Hf₂Si (hafnium silicide) in P6̄2m, no. 189 by HSEsol → calculated VBM–CBM gap 0.00 eV
ScAgV₂O₇ (scandium silver vanadium oxide) in C2, no. 5, W replacing vanadium, 1 out of 6 by DFT (r2SCAN) (remark: doubtful) → calculated widest gap in the density of states around E_F 1.819 eV
Sr2Ni3 in P-3m1 by hybrid DFT (HSE06) → DOS within ~0.2 eV of E_F 0.537 states/eV per atom
LaCuSe₂ (lanthanum copper selenide) in P2₁/c, no. 14, Sb replacing Se (3-fold site), 1 out of 16 by vdW-DF-cx → calculated widest gap in the density of states around E_F 0.714 eV, calculated energy separation between the highest filled and lowest empty states 0.000 eV
Au2GaSn2 in Cmc21, Al substituting for Ga, 1 in 6 by DFT (PBEsol) → DOS within ~0.4 eV of E_F 0.289 states/eV per atom
RbK₄CuO₂Se in P4/mmm, no. 123, neutral Rb vacancy, 36 atoms per supercell by DFT (PBEsol) → calculated widest gap in the density of states around E_F 1.296 eV, calculated energy separation between the highest filled and lowest empty states 0.000 eV
Co2ZnSn4 in R-3m, (10-11) surface, 3.6 Å film by DFT (PBEsol) → surface energy per unit area 0.96 J/m^2
MgCdZnSe₃ (magnesium cadmium zinc selenide) in P3m1, no. 156, neutral Mg vacancy, 54-atom cell, μ_i = μ_i(pure element) by r2SCAN+D3(BJ)-ATM (remark: doubtful: it includes the strain energy of another functional's geometry) → energy of formation 5.36 eV
Mn12W2CrFe in Imm2 by MACE-MPA-0 (machine-learned potential) → transverse wave speed c_T in a polycrystalline solid 2.633 km s⁻¹, Debye temperature from elastic wave velocities 382.4 K
pyrite-type PdN₂ in Pa3̄, no. 205, H replacing N, 1 out of 32 by hybrid DFT (HSE06) → calculated energy separation between the highest filled and lowest empty states 0.000 eV
SrHfO3 in Cmcm, Na substituting for Sr (4-fold site), 25% Na by DFT (r2SCAN) → lattice constant a 8.121 Å, lattice constant b 8.185 Å, unit cell dimension c 8.174 Å, mean distance between the dopant and its 4 nearest neighbours 2.536 Å, per-atom volume change ΔV/V_0 -0.702 %
Cs₃IrO₄ (cesium iridium oxide) in I4/mmm, no. 139, Pt replacing Ir, 1 out of 4 by MACE-MPA-0+D3(BJ) (machine-learned potential) → substitution energy E_sub 1.01 eV